Simulation summary

rhombohedral BiSiTe₃ (R3̄)
functional: r2SCAN+rVV10
volume: 33.6 Å³ per atom

CdSiSb2 (I-42d)
functional: HSE06+D3
calculated minimum vertical gap between the valence and conduction bands: 1.22 eV
calculated E_gap with SO coupling: 1.04 eV
mass density: 5.54 g cm⁻³
E_hull (compound itself excluded from the hull): 105 meV/atom

orthorhombic Nb₃Be₃Ga₂ (Cmcm), (001) slab
functional: r2SCAN meta-GGA
E_surf: 2.26 J/m²

BaCu3O4 (Cmmm)
functional: r2SCAN+U
maximum on-site magnetic moment: 0.62 μ_B
spontaneous magnetization: 0.00 T

Pd7Se2 (P21/c)
functional: r2SCAN+rVV10
modulus of elasticity in shear: 36 GPa
Young's modulus of elasticity: 100 GPa

hexagonal Sr₃FeN₃ (P6₃/m), (0001) slab
functional: r2SCAN meta-GGA
remark: on (0001), N next to Sr, H to N
r²SCAN co-adsorption energy of adjacent NH₃ fragments: -1.88 eV

rhombohedral ordered GeTe₀.₅Se₀.₅ (R3̄m)
functional: HSE06 hybrid DFT
calculated minimum vertical gap between the valence and conduction bands: 0.53 eV
calculated E_gap with SO coupling: 0.43 eV

tetragonal CdMoTeO₆ (P4̄2₁m)
functional: HSE06 hybrid DFT
calculated minimum vertical gap between the valence and conduction bands: 4.40 eV
lab value: band gap 3.59 eV (tetragonal)